Calculated properties

SrWO4 (strontium tungstate) in P6422, No. 181 / PBE / E_form: -2.6 eV/atom; vs measured: SrWO4 (tetragonal, I41/a): formation enthalpy -1639.7 kJ/mol (298 K)
Co7Se8 in P-3m1, No. 164 / r2SCAN / E_form: -0.2 eV/atom
LiInMo2O8 (lithium indium molybdate) in C2/c, No. 15 / r²SCANh / E_form: -2.1 eV/atom
FeLaCaH5 in Imm2, No. 44 / r2SCAN / E_form: -0.5 eV/atom
FeLi2O4 in Pmn21, No. 31 / r²SCAN+U / E_form: -1.4 eV/atom
Zn2Ni12P7 in P-6, No. 174 / r2SCAN / E_form: -0.4 eV/atom
Ti2GaKO6 in Amm2, No. 38, NM calculation / r2SCAN / E_form: -2.8 eV/atom
AlBa3SiH5 in R3m, No. 160 / r2SCAN / E_form: -0.6 eV/atom